Computed values

Q: What does LC-ωPBE-D3(BJ)/SMD//B3LYP-D4 give for Si-O bond breaking by F⁻(aq) in SiO2 modeled as a Si(OH)F2-OSiH3 cluster (4 added explicit waters, c(etchant) = 1 mol/L, along the associative path) (remark: this method missed its lab check)?
A: The Gibbs energy barrier at 25 °C (largest rise from the reactants or any minimum reached first) is 59.6 kJ/mol and the log10 of the Eyring rate per bond in s⁻¹ (25 °C, 1 mol/L of etchant) is 2.3.